First-principles data

[DFT (PBE)] MgCdSe2 [P3m1], neutral H interstitial, 36-atom cell (remark: doubtful: the moment doesn't fit the electron count, so bands are partly filled on this k-mesh): net spin moment of the cell = 0.750 μB, largest spin moment on one atom = 0.053 μB
[GFN1-xTB (tight binding)] ordered Ta₀.₂₅Nb₀.₇₅SSe [P3m1, no. 156], point defect N_S (site 1 of 4), doped with 8.33% nitrogen: density of states within about 0.4 eV of the Fermi level = 0.961 states/eV per atom